DFT results

Compound; Space group; Method; Result
CaYPd4In2; P-6m2; DFT (r2SCAN); "Vzz(In) 17.5 ×10²¹ V/m²; EFG asymmetry parameter η at the In site 0.00; size of the In NMR quadrupolar coupling CQ 326 MHz; max. NQR freq. (In) 54.3 MHz"
MgNi3(P2O7)2; P2_1/c; r2SCAN+U; "Vzz(Mg) 2.49 ×10²¹ V/m²; EFG asymmetry parameter η at the Mg site 0.04; size of the Mg NMR quadrupolar coupling CQ 12.0 MHz; max. NQR freq. (Mg) 3.59 MHz"
Na2LiGaAs2; Cmce; DFT (r2SCAN); "Vzz(Li) 0.015 ×10²¹ V/m²; EFG asymmetry parameter η at the Li site 0.09; size of the Li NMR quadrupolar coupling CQ 0.014 MHz; max. NQR freq. (Li) 0.007 MHz; Vzz(Ga) 0.60 ×10²¹ V/m²; EFG asymmetry parameter η at the Ga site 0.49"
SrAgSeF; P4/nmm; DFT (r2SCAN); "Vzz(Se) 8.84 ×10²¹ V/m²; EFG asymmetry parameter η at the Se site 0.00; Vzz(F) 0.151 ×10²¹ V/m²; EFG asymmetry parameter η at the F site 0.00"
Y2Pd2Pb; P4/mbm; DFT (r2SCAN); "Vzz(Pb) 20.1 ×10²¹ V/m²; EFG asymmetry parameter η at the Pb site 0.00"
Sc5Rh6In; Immm; DFT (r2SCAN); "Vzz(In) 0.20 ×10²¹ V/m²; EFG asymmetry parameter η at the In site 0.08; size of the In NMR quadrupolar coupling CQ 3.72 MHz; max. NQR freq. (In) 0.619 MHz"
RbZnInAs2; C2/m; r2SCAN+rVV10; "Vzz(Rb) -3.22 ×10²¹ V/m²; EFG asymmetry parameter η at the Rb site 0.90; size of the Rb NMR quadrupolar coupling CQ 10.4 MHz; max. NQR freq. (Rb) 5.85 MHz; Vzz(Zn) 4.00 ×10²¹ V/m²; EFG asymmetry parameter η at the Zn site 0.54"
RbCdRhBr6; P312; r2SCAN+rVV10; "Vzz(Rh) 0.99 ×10²¹ V/m²; EFG asymmetry parameter η at the Rh site 0.00; Vzz(Br) 35.2 ×10²¹ V/m²; EFG asymmetry parameter η at the Br site 0.72; size of the Br NMR quadrupolar coupling CQ 263 MHz; max. NQR freq. (Br) 142 MHz"
LiTiVSe4; Cm; DFT (r2SCAN); "Vzz(Li) 0.02 ×10²¹ V/m²; Vzz(Ti) -1.85 ×10²¹ V/m²; EFG asymmetry parameter η at the Ti site 0.04; size of the Ti NMR quadrupolar coupling CQ 11.1 MHz; max. NQR freq. (Ti) 2.37 MHz; Vzz(V) -5.97 ×10²¹ V/m²"
Ag2AlSnTe4; I-4; r2SCAN+rVV10; "Vzz(Al) 0.27 ×10²¹ V/m²; EFG asymmetry parameter η at the Al site 0.00; size of the Al NMR quadrupolar coupling CQ 0.946 MHz; max. NQR freq. (Al) 0.284 MHz; Vzz(Sn) -1.45 ×10²¹ V/m²; EFG asymmetry parameter η at the Sn site 0.00"
LiMnO(PO4); P-1; r2SCAN+U; "Vzz(Li) 0.158 ×10²¹ V/m²; EFG asymmetry parameter η at the Li site 0.98; size of the Li NMR quadrupolar coupling CQ 0.153 MHz; max. NQR freq. (Li) 0.088 MHz; Vzz(P) -0.68 ×10²¹ V/m²; EFG asymmetry parameter η at the P site 1"
YSc2Al; P4/mmm; DFT (r2SCAN); "Vzz(Y) 4.62 ×10²¹ V/m²; EFG asymmetry parameter η at the Y site 0.00; Vzz(Sc) 0.66 ×10²¹ V/m²; EFG asymmetry parameter η at the Sc site 0.35; size of the Sc NMR quadrupolar coupling CQ 3.53 MHz; max. NQR freq. (Sc) 0.747 MHz"
Ag2MnP2S6; C2/c; r2SCAN+rVV10; "Vzz(P) -0.87 ×10²¹ V/m²; EFG asymmetry parameter η at the P site 0.28"
Na2WS4; I-42m; r2SCAN+rVV10; "Vzz(Na) -0.90 ×10²¹ V/m²; EFG asymmetry parameter η at the Na site 0.36; size of the Na NMR quadrupolar coupling CQ 2.25 MHz; max. NQR freq. (Na) 1.15 MHz; Vzz(W) -4.98 ×10²¹ V/m²; EFG asymmetry parameter η at the W site 0.00"
Tl3TiCl6; P2_1/c; r2SCAN+U+rVV10; "Vzz(Ti) 7.79 ×10²¹ V/m²; EFG asymmetry parameter η at the Ti site 0.19; size of the Ti NMR quadrupolar coupling CQ 46.5 MHz; max. NQR freq. (Ti) 9.94 MHz"
C6H4BrCu2N5; Cc; r2SCAN+rVV10; "Vzz(Br) -8.69 ×10²¹ V/m²; EFG asymmetry parameter η at the Br site 0.60; size of the Br NMR quadrupolar coupling CQ 64.9 MHz; max. NQR freq. (Br) 34.3 MHz"